PbTi2SnO6 (P4/mmm) by DFT (PBEsol) → E_form -2.30 eV/atom